Relaxed structures from a DFT study of interstitial B at the Si core of the basal 90° Shockley partial in SiC (P63mc)

They can include metastable forms and reference structures, such as a clean host or a free molecule. Learned potentials proposed many of the starting structures, and made any amorphous part.

The defect in the dipole's cell (BC448Si448, charge +3), relaxed in r2SCAN:
897
Lattice="19.5527 -20.1928 -1.5565 17.7566 20.1928 1.5522 0 0 12.3107" pbc="T T T"
Si 8.975 -2.385 -0.185
C 8.89 -5.503 -0.065
C 17.58 -17.965 -0.009
Si 19.378 -17.34 -0.005
C 19.455 -15.449 -0.009
Si 15.947 -14.789 -0.011
Si 21.248 -14.824 -0.01
C 15.971 -12.904 -0.012
C 21.284 -12.921 -0.013
Si 14.21 -12.269 -0.015
Si 19.514 -12.288 -0.012
Si 24.854 -12.314 -0.02
C 14.205 -10.401 -0.016
C 19.521 -10.396 -0.011
C 24.866 -10.399 -0.015
Si 12.431 -9.785 -0.019
Si 17.743 -9.765 -0.012
Si 23.084 -9.761 -0.012
Si 28.434 -9.77 -0.019
C 12.412 -7.915 -0.022
C 17.72 -7.874 -0.011
C 23.077 -7.845 -0.009
C 28.443 -7.832 -0.016
Si 8.883 -7.349 -0.039
Si 14.171 -7.28 -0.014
Si 19.487 -7.244 -0.008
Si 24.857 -7.21 -0.008
Si 30.239 -7.222 -0.017
C 14.13 -5.405 -0.009
C 19.434 -5.353 -0.005
C 24.831 -5.286 -0.003
C 30.266 -5.294 -0.018
Si 10.644 -4.885 -0.02
Si 5.41 -4.811 -0.022
Si 15.873 -4.748 -0.004
Si 21.194 -4.714 -0.003
Si 32.096 -4.706 -0.009
Si 26.615 -4.64 0.018
C 10.653 -3.055 -0.008
C 5.492 -2.926 -0.018
C 15.774 -2.857 0.005
C 21.077 -2.817 0.003
C 32.178 -2.799 -0.009
C 26.573 -2.656 0.048
Si 13.986 -2.253 0.006
Si 3.793 -2.238 0.012
Si 19.25 -2.2 0.005
Si 24.621 -2.136 0.013
Si 30.414 -2.133 0.002
C 13.785 -0.366 0.031
C 19.032 -0.314 0.017
C 24.211 -0.274 -0.023
C 36.001 -0.304 0.007
C 30.737 -0.244 0.006
Si 17.222 0.311 0.022
C 4.056 -0.346 0.074
Si 5.935 0.243 0.125
Si 11.989 0.229 0.073
Si 27.169 0.617 0.413
Si 9.405 0.204 1.202
C 8.072 -3.027 1.362
Si 25.022 0.534 1.417
C 8.967 2.095 1.414
C 20.235 -17.98 1.536
C 22.121 -15.466 1.53
C 16.808 -15.431 1.528
Si 23.923 -14.853 1.522
Si 18.591 -14.805 1.528
C 13.326 -12.88 1.525
C 18.624 -12.912 1.527
C 23.954 -12.94 1.521
Si 16.861 -12.277 1.526
Si 22.18 -12.297 1.525
C 11.55 -10.406 1.52
C 16.86 -10.397 1.526
C 22.191 -10.395 1.527
C 27.54 -10.41 1.52
Si 9.773 -9.8 1.516
Si 15.086 -9.772 1.524
Si 20.408 -9.764 1.528
Si 25.761 -9.763 1.524
C 9.765 -7.94 1.507
C 15.063 -7.892 1.524
C 20.391 -7.863 1.53
C 25.763 -7.834 1.529
Si 11.529 -7.321 1.523
Si 16.823 -7.256 1.529
Si 22.165 -7.232 1.531
Si 27.549 -7.203 1.527
C 6.257 -5.455 1.514
C 11.509 -5.463 1.528
C 16.772 -5.371 1.534
C 22.118 -5.332 1.535
C 27.559 -5.269 1.531
Si 8.03 -4.875 1.456
Si 13.241 -4.785 1.53
Si 18.523 -4.728 1.537
Si 23.886 -4.688 1.537
Si 29.388 -4.671 1.534
C 2.89 -2.871 1.542
C 13.167 -2.896 1.543
C 18.411 -2.834 1.545
C 23.776 -2.785 1.541
C 29.457 -2.759 1.538
Si 6.374 -2.357 1.526
Si 11.395 -2.31 1.527
Si 16.604 -2.217 1.549
Si 21.925 -2.182 1.542
Si 33.128 -2.182 1.541
C 33.358 -0.285 1.547
Si 35.175 0.338 1.548
Si 29.968 0.414 1.542
C 19.722 2.22 1.545
C 30.091 2.293 1.547
C 24.921 2.379 1.536
Si 5.185 2.796 1.545
Si 10.752 2.756 1.516
Si 16.148 2.822 1.55
Si 21.455 2.872 1.541
Si 31.877 2.906 1.543
C 5.249 4.697 1.536
C 10.688 4.66 1.531
C 16.067 4.712 1.544
C 21.395 4.75 1.54
C 31.923 4.782 1.541
Si 7.058 5.305 1.508
Si 12.468 5.314 1.54
Si 17.833 5.357 1.543
Si 23.138 5.412 1.541
Si 28.432 5.472 1.537
C 7.078 7.229 1.526
C 12.444 7.226 1.54
C 17.798 7.251 1.542
C 23.119 7.283 1.537
C 28.427 7.325 1.535
Si 10.655 7.849 1.537
Si 16.011 7.869 1.542
Si 21.338 7.892 1.539
Si 26.651 7.925 1.534
C 10.659 9.771 1.541
C 16.008 9.764 1.543
C 21.329 9.765 1.539
C 26.644 9.778 1.529
Si 14.231 10.398 1.543
Si 19.557 10.397 1.541
Si 24.867 10.388 1.534
C 14.253 12.308 1.547
C 19.573 12.286 1.544
C 24.866 12.251 1.532
Si 16.044 12.926 1.547
Si 21.348 12.9 1.54
C 21.391 14.78 1.543
Si 27.666 -2.122 1.574
C 11.154 -0.421 1.594
C 1.346 -0.318 1.555
C 16.389 -0.332 1.571
C 21.681 -0.296 1.55
Si 3.157 0.302 1.57
Si 14.564 0.285 1.59
Si 19.874 0.33 1.552
C 3.354 2.194 1.553
C 14.381 2.178 1.553
Si 26.654 3.032 1.566
C 26.666 4.86 1.551
C 16.097 14.823 1.551
Si 17.897 15.448 1.551
C 18.005 17.346 1.558
Si 16.261 17.992 1.558
C 28.183 -0.24 1.677
C 6.746 -0.522 1.759
C 8.277 -0.527 2.472
Si 8.808 -2.356 2.906
Si 8.883 -7.336 3.042
C 8.879 -5.478 3.018
Si 10.618 -4.829 3.048
C 26.571 -2.708 3.032
Si 24.676 -2.13 3.046
C 24.403 -0.237 3.018
Si 7.943 2.717 2.972
C 7.954 4.641 3.026
C 17.58 -17.963 3.069
Si 19.377 -17.338 3.072
C 19.454 -15.447 3.068
Si 15.961 -14.773 3.067
Si 21.246 -14.822 3.067
C 15.979 -12.894 3.066
C 21.283 -12.92 3.065
Si 14.214 -12.267 3.064
Si 19.514 -12.287 3.066
Si 24.856 -12.317 3.058
C 14.207 -10.401 3.063
C 19.52 -10.395 3.067
C 24.867 -10.401 3.063
Si 12.433 -9.788 3.06
Si 17.743 -9.765 3.066
Si 23.084 -9.762 3.066
Si 28.434 -9.77 3.061
C 12.418 -7.925 3.057
C 17.72 -7.874 3.068
C 23.076 -7.847 3.069
C 28.444 -7.833 3.067
Si 14.173 -7.281 3.062
Si 19.488 -7.244 3.07
Si 24.856 -7.211 3.069
Si 30.238 -7.217 3.074
C 14.132 -5.406 3.065
C 19.436 -5.352 3.074
C 24.831 -5.292 3.069
C 30.263 -5.289 3.083
Si 5.411 -4.817 3.064
Si 15.871 -4.747 3.073
Si 21.197 -4.712 3.076
Si 32.092 -4.701 3.076
Si 26.618 -4.647 3.057
C 5.497 -2.94 3.073
C 10.575 -2.936 3.057
C 15.768 -2.855 3.082
C 21.086 -2.814 3.085
C 32.174 -2.792 3.086
Si 3.788 -2.248 3.082
Si 13.975 -2.248 3.088
Si 19.26 -2.202 3.085
Si 30.405 -2.123 3.091
C 13.696 -0.366 3.144
C 3.972 -0.35 3.113
C 19.061 -0.316 3.094
C 36.012 -0.304 3.087
C 30.743 -0.229 3.089
Si 5.768 0.24 3.148
Si 0.517 0.322 3.1
Si 17.244 0.312 3.098
Si 22.54 0.365 3.059
Si 32.557 0.376 3.091
C 6.069 2.131 3.069
C 11.661 2.12 3.088
C 17.071 2.204 3.087
C 22.356 2.247 3.079
C 32.712 2.26 3.081
C 27.538 2.376 3.101
Si 2.494 2.831 3.095
Si 13.449 2.782 3.092
Si 18.82 2.845 3.083
Si 24.062 2.939 3.093
Si 34.499 2.876 3.081
Si 29.304 3.013 3.078
C 13.376 4.681 3.081
C 18.741 4.729 3.081
C 24.032 4.801 3.085
C 29.302 4.853 3.074
Si 9.759 5.276 3.065
Si 15.154 5.335 3.083
Si 20.495 5.377 3.08
Si 31.08 5.447 3.079
Si 25.774 5.468 3.084
C 9.758 7.207 3.075
C 15.122 7.238 3.081
C 20.464 7.262 3.078
C 25.769 7.32 3.075
Si 7.979 7.857 3.068
Si 13.333 7.857 3.081
Si 18.681 7.88 3.08
Si 23.99 7.913 3.076
Si 29.314 7.932 3.074
C 13.333 9.766 3.082
C 18.673 9.765 3.08
C 23.983 9.773 3.074
Si 11.555 10.411 3.081
Si 16.899 10.398 3.082
Si 22.209 10.395 3.077
C 11.57 12.341 3.085
C 16.92 12.297 3.084
C 22.217 12.271 3.078
Si 13.371 12.944 3.086
Si 18.702 12.917 3.084
Si 23.99 12.872 3.071
C 13.414 14.85 3.09
C 18.755 14.807 3.087
Si 20.543 15.427 3.085
Si 15.23 15.462 3.09
C 15.331 17.364 3.096
Si 18.916 17.978 3.098
Si 11.816 0.22 3.189
Si 27.776 0.573 3.295
Si 8.34 0.213 4.294
C 8.058 -3.006 4.496
C 8.796 2.081 4.504
C 20.231 -17.978 4.612
C 22.12 -15.464 4.605
C 16.808 -15.431 4.607
Si 23.922 -14.851 4.598
Si 18.592 -14.806 4.608
C 13.326 -12.88 4.603
C 18.624 -12.912 4.606
C 23.954 -12.939 4.597
Si 16.861 -12.277 4.607
Si 22.18 -12.298 4.603
C 11.55 -10.407 4.599
C 16.86 -10.396 4.606
C 22.191 -10.395 4.605
C 27.54 -10.411 4.597
Si 9.774 -9.801 4.592
Si 15.086 -9.771 4.604
Si 20.41 -9.763 4.606
Si 25.761 -9.763 4.602
C 9.766 -7.943 4.58
C 15.062 -7.891 4.603
C 20.394 -7.86 4.608
C 25.761 -7.833 4.606
Si 11.528 -7.319 4.587
Si 16.823 -7.256 4.607
Si 22.169 -7.228 4.608
Si 27.545 -7.196 4.605
C 6.258 -5.462 4.596
C 11.507 -5.457 4.581
C 16.771 -5.372 4.611
C 22.129 -5.324 4.611
C 27.537 -5.253 4.609
Si 8.021 -4.866 4.555
Si 13.247 -4.797 4.604
Si 18.522 -4.729 4.613
Si 23.904 -4.674 4.611
Si 29.343 -4.625 4.61
C 2.893 -2.866 4.623
C 13.181 -2.918 4.615
C 18.41 -2.836 4.618
C 23.826 -2.755 4.614
C 29.336 -2.628 4.613
Si 11.413 -2.363 4.627
Si 6.378 -2.298 4.609
Si 16.605 -2.219 4.621
Si 21.957 -2.18 4.617
Si 33.141 -2.177 4.615
Si 27.387 -2.118 4.613
C 1.361 -0.318 4.648
C 16.403 -0.333 4.628
C 21.754 -0.292 4.62
C 26.849 -0.275 4.616
C 33.372 -0.282 4.619
Si 14.589 0.287 4.643
Si 19.904 0.331 4.624
Si 35.178 0.34 4.623
Si 25.117 0.406 4.616
Si 30.007 0.575 4.617
C 3.369 2.188 4.637
C 14.397 2.18 4.625
C 19.726 2.219 4.622
C 24.967 2.293 4.617
C 30.157 2.412 4.617
Si 10.682 2.683 4.6
Si 5.205 2.781 4.629
Si 16.156 2.826 4.623
Si 21.459 2.869 4.619
Si 26.661 3.012 4.616
Si 31.918 2.955 4.619
C 10.655 4.619 4.611
C 5.256 4.687 4.616
C 16.071 4.714 4.62
C 21.395 4.749 4.618
C 31.946 4.816 4.618
C 26.664 4.851 4.615
Si 7.065 5.291 4.588
Si 12.451 5.294 4.617
Si 17.836 5.358 4.619
Si 23.134 5.422 4.616
Si 28.429 5.471 4.616
C 7.08 7.221 4.604
C 12.436 7.215 4.618
C 17.8 7.251 4.619
C 23.116 7.29 4.615
C 28.427 7.326 4.614
Si 10.653 7.849 4.614
Si 16.012 7.87 4.619
Si 21.336 7.894 4.617
Si 26.651 7.931 4.612
C 10.659 9.771 4.618
C 16.008 9.765 4.62
C 21.328 9.767 4.616
C 26.644 9.781 4.608
Si 14.231 10.4 4.62
Si 19.556 10.398 4.619
Si 24.867 10.392 4.611
C 14.253 12.31 4.623
C 19.572 12.286 4.622
C 24.867 12.257 4.609
Si 16.045 12.927 4.624
Si 21.347 12.9 4.619
C 16.098 14.823 4.627
C 21.39 14.779 4.621
Si 17.898 15.449 4.628
C 18.008 17.348 4.636
Si 16.264 17.992 4.636
C 6.594 -0.403 4.689
Si 3.185 0.298 4.671
C 11.023 -0.534 4.837
C 9.482 -0.555 5.514
Si 27.776 0.573 5.937
Si 8.974 -2.385 5.971
C 17.58 -17.965 6.149
C 19.455 -15.449 6.148
Si 15.947 -14.789 6.145
Si 21.248 -14.824 6.146
C 15.971 -12.904 6.144
C 21.284 -12.921 6.143
Si 14.21 -12.269 6.143
Si 19.515 -12.287 6.144
Si 24.854 -12.315 6.136
C 14.205 -10.401 6.142
C 19.521 -10.396 6.144
C 24.866 -10.4 6.141
Si 12.43 -9.785 6.138
Si 17.743 -9.765 6.145
Si 23.084 -9.761 6.143
Si 28.435 -9.77 6.137
C 12.412 -7.916 6.134
C 17.721 -7.873 6.146
C 23.076 -7.847 6.147
C 28.444 -7.834 6.141
Si 8.883 -7.349 6.117
Si 14.171 -7.28 6.142
Si 19.488 -7.244 6.147
Si 24.856 -7.211 6.145
Si 30.238 -7.217 6.137
C 8.89 -5.503 6.091
C 14.129 -5.406 6.147
C 30.263 -5.289 6.135
Si 10.644 -4.885 6.136
Si 5.411 -4.811 6.134
Si 21.197 -4.712 6.148
Si 32.092 -4.701 6.144
C 10.653 -3.055 6.147
C 5.492 -2.926 6.137
C 21.085 -2.814 6.148
C 32.175 -2.792 6.143
Si 30.405 -2.123 6.137
C 30.743 -0.229 6.145
Si 32.558 0.375 6.147
C 11.688 2.121 6.143
C 27.538 2.376 6.132
Si 7.954 2.721 6.091
Si 24.063 2.939 6.141
C 7.958 4.645 6.126
C 24.033 4.801 6.147
Si 9.759 5.28 6.145
Si 25.774 5.468 6.146
C 25.769 7.32 6.15
Si 7.979 7.857 6.146
Si 19.378 -17.34 6.151
C 19.436 -5.352 6.15
C 24.831 -5.292 6.151
Si 15.872 -4.749 6.151
Si 26.618 -4.647 6.162
C 15.772 -2.858 6.159
C 26.571 -2.708 6.194
Si 13.985 -2.254 6.16
Si 3.793 -2.238 6.168
Si 19.258 -2.202 6.154
Si 24.676 -2.13 6.183
C 13.783 -0.367 6.185
C 4.056 -0.346 6.23
C 19.053 -0.316 6.155
C 36.006 -0.304 6.163
C 24.404 -0.237 6.215
Si 11.988 0.229 6.227
Si 0.505 0.323 6.175
Si 17.232 0.311 6.168
Si 22.541 0.365 6.178
C 6.1 2.14 6.185
C 17.067 2.203 6.164
C 22.357 2.247 6.159
C 32.712 2.26 6.157
Si 2.49 2.834 6.17
Si 13.462 2.794 6.154
Si 18.818 2.844 6.16
Si 34.499 2.876 6.162
Si 29.304 3.013 6.156
C 13.381 4.688 6.156
C 18.74 4.729 6.158
C 29.302 4.853 6.158
Si 15.157 5.338 6.157
Si 20.494 5.377 6.156
Si 31.08 5.447 6.156
C 9.759 7.21 6.152
C 15.124 7.24 6.157
C 20.464 7.262 6.156
Si 13.334 7.856 6.155
Si 18.68 7.88 6.158
Si 23.99 7.914 6.152
Si 29.314 7.931 6.154
C 13.335 9.764 6.157
C 18.673 9.765 6.158
C 23.983 9.773 6.151
Si 11.557 10.408 6.158
Si 16.899 10.398 6.16
Si 22.209 10.394 6.155
C 11.576 12.331 6.161
C 16.92 12.297 6.162
C 22.217 12.271 6.156
Si 13.373 12.942 6.163
Si 18.702 12.918 6.161
Si 23.991 12.869 6.15
C 13.419 14.848 6.166
C 18.755 14.808 6.165
Si 20.543 15.43 6.164
Si 15.232 15.462 6.167
C 15.338 17.363 6.173
Si 18.919 17.979 6.178
Si 5.935 0.243 6.28
Si 9.405 0.204 7.358
C 8.072 -3.027 7.518
Si 8.03 -4.875 7.611
C 28.182 -0.24 7.555
C 8.967 2.095 7.569
C 20.233 -17.981 7.693
C 22.12 -15.466 7.686
C 16.803 -15.435 7.684
Si 23.923 -14.853 7.678
Si 18.588 -14.807 7.684
C 13.322 -12.891 7.68
C 18.622 -12.913 7.683
C 23.954 -12.94 7.677
Si 16.858 -12.28 7.682
Si 22.18 -12.298 7.681
C 11.55 -10.41 7.677
C 16.86 -10.399 7.682
C 22.191 -10.395 7.683
C 27.54 -10.41 7.676
Si 9.773 -9.802 7.672
Si 15.086 -9.774 7.681
Si 20.409 -9.764 7.684
Si 25.761 -9.763 7.679
C 9.765 -7.942 7.663
C 15.063 -7.893 7.68
C 20.391 -7.863 7.686
C 25.763 -7.834 7.683
Si 11.529 -7.322 7.679
Si 16.823 -7.256 7.684
Si 22.165 -7.232 7.685
Si 27.549 -7.203 7.683
C 6.257 -5.456 7.67
C 11.509 -5.463 7.684
C 16.772 -5.372 7.689
C 22.118 -5.332 7.688
C 27.559 -5.269 7.687
Si 13.241 -4.786 7.685
Si 18.523 -4.728 7.689
Si 23.886 -4.688 7.685
Si 29.388 -4.671 7.686
C 2.89 -2.872 7.698
C 13.167 -2.896 7.699
C 18.411 -2.834 7.693
C 23.776 -2.785 7.688
C 29.457 -2.759 7.688
Si 6.374 -2.357 7.682
Si 11.394 -2.31 7.682
Si 16.604 -2.217 7.699
Si 21.925 -2.182 7.69
Si 33.128 -2.182 7.69
Si 27.665 -2.122 7.653
C 11.154 -0.421 7.749
C 1.346 -0.318 7.712
C 16.389 -0.332 7.715
C 21.681 -0.296 7.687
C 33.357 -0.285 7.693
Si 3.157 0.302 7.726
Si 14.564 0.285 7.74
Si 19.874 0.33 7.693
Si 35.174 0.338 7.7
Si 29.967 0.414 7.692
C 3.354 2.194 7.709
C 14.38 2.178 7.706
C 19.722 2.22 7.698
C 30.091 2.293 7.687
C 24.921 2.379 7.698
Si 5.185 2.796 7.701
Si 10.752 2.756 7.671
Si 16.148 2.822 7.702
Si 21.455 2.872 7.697
Si 31.876 2.905 7.694
Si 26.655 3.032 7.667
C 5.249 4.697 7.692
C 10.688 4.659 7.686
C 16.067 4.712 7.697
C 21.395 4.75 7.695
C 31.923 4.782 7.695
C 26.666 4.86 7.68
Si 7.058 5.305 7.664
Si 12.468 5.314 7.695
Si 17.833 5.357 7.696
Si 23.138 5.412 7.692
Si 28.432 5.472 7.695
C 7.078 7.229 7.681
C 12.444 7.226 7.696
C 17.798 7.251 7.696
C 23.119 7.283 7.692
C 28.427 7.325 7.693
Si 10.655 7.849 7.692
Si 16.011 7.869 7.697
Si 21.338 7.892 7.694
Si 26.651 7.925 7.691
C 10.659 9.771 7.696
C 16.008 9.764 7.698
C 21.329 9.765 7.694
C 26.644 9.778 7.686
Si 14.231 10.398 7.698
Si 19.557 10.397 7.697
Si 24.867 10.388 7.689
C 14.253 12.309 7.701
C 19.573 12.286 7.699
C 24.866 12.251 7.687
Si 16.044 12.926 7.702
Si 21.349 12.9 7.696
C 16.098 14.823 7.706
C 21.391 14.78 7.698
Si 17.897 15.448 7.706
C 18.006 17.346 7.714
Si 16.263 17.992 7.713
Si 25.021 0.534 7.816
C 6.746 -0.522 7.915
C 8.277 -0.527 8.628
Si 27.168 0.616 8.822
Si 8.808 -2.356 9.061
Si 7.943 2.717 9.128
C 17.574 -17.966 9.225
Si 19.374 -17.34 9.227
C 19.452 -15.449 9.224
Si 15.95 -14.785 9.222
Si 21.245 -14.823 9.222
C 15.972 -12.903 9.221
C 21.282 -12.921 9.22
Si 14.209 -12.275 9.22
Si 19.513 -12.288 9.222
Si 24.856 -12.316 9.213
C 14.206 -10.406 9.219
C 19.52 -10.397 9.222
C 24.867 -10.4 9.218
Si 12.433 -9.791 9.215
Si 17.742 -9.767 9.222
Si 23.085 -9.761 9.221
Si 28.434 -9.77 9.217
C 12.418 -7.926 9.212
C 17.719 -7.875 9.223
C 23.077 -7.845 9.224
C 28.443 -7.832 9.224
Si 8.883 -7.337 9.197
Si 14.173 -7.281 9.217
Si 19.487 -7.245 9.225
Si 24.857 -7.21 9.221
Si 30.239 -7.222 9.228
C 8.879 -5.479 9.174
C 14.133 -5.406 9.22
C 19.434 -5.353 9.229
C 24.831 -5.286 9.223
C 30.266 -5.294 9.236
Si 5.411 -4.817 9.219
Si 10.618 -4.829 9.204
Si 15.872 -4.746 9.227
Si 21.194 -4.715 9.228
Si 32.096 -4.706 9.23
Si 26.615 -4.64 9.202
C 5.497 -2.94 9.229
C 10.575 -2.936 9.212
C 15.77 -2.853 9.236
C 21.077 -2.817 9.23
C 32.178 -2.799 9.238
C 26.572 -2.656 9.178
Si 3.788 -2.248 9.238
Si 13.976 -2.247 9.242
Si 19.252 -2.2 9.233
Si 24.62 -2.136 9.216
Si 30.414 -2.133 9.227
C 19.039 -0.314 9.232
C 36.007 -0.304 9.242
C 30.735 -0.244 9.228
Si 17.234 0.312 9.243
Si 22.438 0.35 9.246
Si 32.554 0.368 9.23
C 6.069 2.131 9.224
C 11.661 2.12 9.242
C 17.066 2.204 9.239
C 22.341 2.244 9.24
C 32.7 2.252 9.235
C 27.51 2.378 9.203
Si 13.45 2.782 9.246
Si 18.814 2.846 9.236
Si 24.047 2.945 9.242
Si 34.492 2.873 9.237
Si 29.276 2.965 9.22
C 7.955 4.641 9.182
C 13.377 4.681 9.236
C 18.739 4.73 9.235
C 24.028 4.8 9.242
C 29.293 4.82 9.229
Si 9.759 5.276 9.22
Si 15.154 5.335 9.238
Si 20.493 5.378 9.233
Si 25.778 5.449 9.233
Si 31.068 5.432 9.233
C 9.758 7.207 9.23
C 15.122 7.238 9.236
C 20.463 7.263 9.233
C 25.771 7.306 9.23
Si 7.979 7.857 9.224
Si 13.333 7.857 9.236
Si 18.68 7.88 9.234
Si 23.992 7.908 9.231
Si 29.313 7.926 9.232
C 13.333 9.766 9.237
C 18.673 9.765 9.235
C 23.984 9.769 9.229
Si 11.555 10.411 9.235
Si 16.899 10.398 9.237
Si 22.21 10.393 9.232
C 11.57 12.341 9.238
C 16.92 12.297 9.24
C 22.218 12.27 9.234
Si 13.371 12.944 9.239
Si 18.702 12.917 9.239
Si 23.991 12.871 9.226
C 13.414 14.85 9.242
C 18.755 14.807 9.243
Si 20.542 15.427 9.24
Si 15.23 15.462 9.244
C 15.33 17.364 9.25
C 3.972 -0.35 9.269
C 13.698 -0.366 9.297
C 24.209 -0.274 9.257
Si 5.768 0.24 9.304
Si 11.817 0.22 9.344
Si 0.514 0.321 9.255
Si 2.493 2.83 9.251
Si 18.916 17.978 9.253
Si 8.34 0.213 10.449
Si 9.774 -9.804 10.746
C 9.766 -7.945 10.735
Si 11.528 -7.319 10.742
C 11.507 -5.457 10.736
Si 8.021 -4.866 10.71
C 8.058 -3.006 10.651
C 8.796 2.081 10.659
Si 7.065 5.291 10.743
C 20.23 -17.979 10.766
C 22.119 -15.465 10.76
C 16.804 -15.435 10.762
Si 23.922 -14.851 10.752
Si 18.589 -14.808 10.763
C 13.322 -12.891 10.759
C 18.622 -12.914 10.761
C 23.954 -12.939 10.752
Si 16.858 -12.28 10.76
Si 22.18 -12.297 10.758
C 11.55 -10.411 10.752
C 16.859 -10.399 10.76
C 22.191 -10.394 10.76
C 27.539 -10.411 10.753
Si 15.085 -9.773 10.757
Si 20.409 -9.764 10.761
Si 25.761 -9.762 10.757
C 15.062 -7.891 10.758
C 20.392 -7.862 10.763
C 25.761 -7.83 10.761
Si 16.822 -7.256 10.762
Si 22.166 -7.231 10.763
Si 27.543 -7.195 10.761
C 6.258 -5.462 10.751
C 16.771 -5.371 10.766
C 22.122 -5.329 10.767
C 27.534 -5.233 10.764
Si 13.247 -4.796 10.759
Si 18.522 -4.728 10.768
Si 23.893 -4.687 10.766
Si 29.354 -4.648 10.765
C 2.892 -2.866 10.778
C 13.182 -2.917 10.771
C 18.41 -2.834 10.774
C 23.793 -2.784 10.77
C 29.362 -2.65 10.769
Si 11.414 -2.363 10.782
Si 6.378 -2.298 10.765
Si 16.605 -2.217 10.776
Si 21.918 -2.181 10.772
Si 27.44 -2.218 10.769
Si 33.138 -2.183 10.771
C 6.595 -0.403 10.845
C 1.359 -0.318 10.804
C 16.401 -0.331 10.784
C 21.629 -0.3 10.775
C 33.356 -0.285 10.774
C 26.796 -0.229 10.769
B 28.167 0.065 10.773
Si 3.184 0.297 10.827
Si 14.589 0.287 10.798
Si 19.845 0.328 10.779
Si 35.17 0.338 10.778
Si 24.962 0.412 10.772
Si 30.055 0.499 10.773
C 3.369 2.188 10.793
C 14.395 2.18 10.78
C 19.71 2.221 10.777
C 24.947 2.281 10.772
C 30.107 2.344 10.773
Si 10.682 2.683 10.755
Si 5.205 2.781 10.785
Si 16.154 2.825 10.778
Si 21.443 2.873 10.775
Si 31.888 2.927 10.774
Si 26.657 2.971 10.772
C 10.655 4.619 10.766
C 5.256 4.687 10.772
C 16.071 4.714 10.775
C 21.39 4.752 10.773
C 26.663 4.818 10.771
C 31.928 4.792 10.773
Si 12.451 5.294 10.772
Si 17.835 5.358 10.774
Si 23.131 5.423 10.772
Si 28.428 5.447 10.771
C 7.08 7.221 10.759
C 12.436 7.215 10.773
C 17.8 7.251 10.774
C 23.115 7.289 10.77
C 28.426 7.308 10.77
Si 10.653 7.849 10.769
Si 16.012 7.869 10.774
Si 21.335 7.894 10.772
Si 26.653 7.919 10.767
C 10.658 9.772 10.773
C 16.008 9.765 10.775
C 21.328 9.767 10.772
C 26.644 9.773 10.763
Si 14.231 10.4 10.775
Si 19.556 10.397 10.774
Si 24.868 10.388 10.766
C 14.253 12.309 10.778
C 19.572 12.286 10.777
C 24.868 12.254 10.764
Si 16.045 12.927 10.779
Si 21.348 12.899 10.774
C 16.098 14.823 10.782
C 21.39 14.778 10.777
Si 17.898 15.449 10.783
C 18.006 17.348 10.791
Si 16.262 17.992 10.79
C 11.025 -0.534 10.993
C 9.483 -0.554 11.669
Si 7.954 2.721 12.247
Si 0.503 0.323 12.33
Si 22.44 0.35 12.303
Si 32.555 0.367 12.319
C 6.1 2.14 12.34
C 11.688 2.121 12.299
C 17.062 2.204 12.322
C 22.341 2.244 12.308
C 32.701 2.252 12.313
C 27.51 2.378 12.34
Si 2.489 2.833 12.325
Si 13.462 2.794 12.311
Si 18.812 2.845 12.319
Si 24.048 2.945 12.303
Si 34.493 2.872 12.316
Si 29.276 2.966 12.325
C 7.958 4.645 12.281
C 13.382 4.688 12.312
C 18.738 4.73 12.315
C 24.028 4.8 12.301
C 29.293 4.82 12.314
Si 9.759 5.28 12.3
Si 15.157 5.338 12.313
Si 20.492 5.378 12.313
Si 25.778 5.449 12.308
Si 31.068 5.432 12.313
C 9.759 7.21 12.307
C 15.124 7.239 12.313
C 20.463 7.262 12.312
C 25.771 7.306 12.306
Si 7.979 7.857 12.301
Si 13.334 7.856 12.311
Si 18.68 7.88 12.313
Si 23.992 7.909 12.308
Si 29.313 7.925 12.307
C 13.335 9.764 12.313
C 18.673 9.765 12.314
C 23.985 9.769 12.306
Si 11.558 10.406 12.313
Si 16.899 10.398 12.315
Si 22.21 10.393 12.31
C 11.576 12.33 12.317
C 16.92 12.297 12.317
C 22.218 12.269 12.311
Si 13.374 12.94 12.318
Si 18.702 12.918 12.317
Si 23.992 12.868 12.305
C 13.421 14.845 12.322
C 18.755 14.808 12.32
Si 20.543 15.43 12.319
Si 15.233 15.461 12.323
C 15.336 17.362 12.328
Si 18.917 17.979 12.333
